First-principles data

Compound  Space group  Case  Functional  Remark  Result  experimental value
monoclinic YScTl₂Te₄  No. 10  -  DFT (PBEsol)  -  lowest optical-branch frequency at the BZ center (negative for an imaginary mode) 30.66 cm^-1  -
Ti3Mo2Al  P4/mmm  -  hybrid DFT (HSE06)  -  lowest optical-branch frequency at the BZ center (negative for an imaginary mode) 74.49 cm^-1  -
BaSrPb2Zn2N4  Amm2  -  DFT (PBEsol)  -  lowest optical-branch frequency at the BZ center (negative for an imaginary mode) -177.3 cm^-1  -
orthorhombic C₁₄H₈ClNO₂  No. 19  under 1.5 GPa  MACE-MPA-0+D3(BJ) (machine-learned potential)  doubtful: it relaxed to a cell whose proportions differ from the given one's by over 8%  lowest optical-branch frequency at the BZ center (negative for an imaginary mode) 18.74 cm^-1  -
trigonal Rh₂Al₂Si  No. 164  -  MACE-MPA-0 (machine-learned potential)  -  lowest optical-branch frequency at the BZ center (negative for an imaginary mode) 158.4 cm^-1  -
monoclinic Mg₂MnCdSeTe₃  No. 6  -  MACE-MPA-0 (machine-learned potential)  not the ground state  lowest optical-branch frequency at the BZ center (negative for an imaginary mode) 32.35 cm^-1  -
tetragonal Ag₄SnSb  No. 99  -  DFT (PBEsol)  -  lowest optical-branch frequency at the BZ center (negative for an imaginary mode) 48.01 cm^-1  -
CoNi2Ga  P4/mmm  -2% biaxial strain in the (001) plane  DFT (PBEsol)  -  lowest optical-branch frequency at the BZ center (negative for an imaginary mode) 163.0 cm^-1  -
tetragonal ordered Hf₀.₅Ti₂.₅Sn₂  No. 83  -  PET-OMat-S (machine-learned potential)  -  lowest optical-branch frequency at the BZ center (negative for an imaginary mode) 74.43 cm^-1  -
tetragonal CoCuAl₂  No. 139  -  PET-OMat-S (machine-learned potential)  -  lowest optical-branch frequency at the BZ center (negative for an imaginary mode) 129.7 cm^-1  -
tetragonal Na₃CrO₄  No. 121  -  CHGNet 0.3.0 (machine-learned potential)  -  lowest optical-branch frequency at the BZ center (negative for an imaginary mode) 77.60 cm^-1  -
C3H5P3O8  Cmc21  -  rVV10  -  lowest optical-branch frequency at the BZ center (negative for an imaginary mode) 29.95 cm^-1  -
Co3Fe2Pt  P3m1  -  MACE-MPA-0 (machine-learned potential)  -  lowest optical-branch frequency at the BZ center (negative for an imaginary mode) 50.57 cm^-1  -
Sc2Hf3Fe  P63/mmc  -  SevenNet-l3i5 (machine-learned potential)  -  lowest optical-branch frequency at the BZ center (negative for an imaginary mode) -65.47 cm^-1  -
RTP (RbTiPO₅)  -  under 2.5 GPa  DFT (PBEsol)  -  lowest optical-branch frequency at the BZ center (negative for an imaginary mode) 49.33 cm^-1; direction-averaged optical dielectric constant 3.796; directionally averaged long-wavelength refractive index 1.948  RbTiPO5 (Pna21) at ambient pressure: refractive index 1.7943 (at 589 nm, least principal value)
trigonal Fe₆PtNi₂  No. 164  -  EAM (force field)  -  lowest optical-branch frequency at the BZ center (negative for an imaginary mode) 30.47 cm^-1  -
monoclinic La₄SiO₈  No. 12  -  SevenNet-0 (machine-learned potential)  -  lowest optical-branch frequency at the BZ center (negative for an imaginary mode) -453.6 cm^-1  -
LaRhAl4Si2  P4/mmm  -  PET-MAD-S 1.6 (machine-learned potential)  -  lowest optical-branch frequency at the BZ center (negative for an imaginary mode) 63.67 cm^-1  -
tetragonal Sc₃Ru₂Pt  No. 123  -  MACE-MPA-0 (machine-learned potential)  -  lowest optical-branch frequency at the BZ center (negative for an imaginary mode) 84.92 cm^-1  -
cubic Rh₇Au  No. 225  -  PET-OMat-S (machine-learned potential)  -  lowest optical-branch frequency at the BZ center (negative for an imaginary mode) 95.53 cm^-1  -
orthorhombic Ag₅Al₆  No. 71  -  DFT (PBEsol)  -  lowest optical-branch frequency at the BZ center (negative for an imaginary mode) 59.42 cm^-1  -
orthorhombic BaPdS₂O  No. 63  -  DFT (PBEsol)  -  lowest optical-branch frequency at the BZ center (negative for an imaginary mode) -81.43 cm^-1  -
orthorhombic La₃Ni₂Ge₂  No. 71  -  PET-OMat-S (machine-learned potential)  -  lowest optical-branch frequency at the BZ center (negative for an imaginary mode) 45.01 cm^-1  -
orthorhombic Pt₂B  No. 58  -  PET-OMat-S (machine-learned potential)  -  lowest optical-branch frequency at the BZ center (negative for an imaginary mode) 73.44 cm^-1  -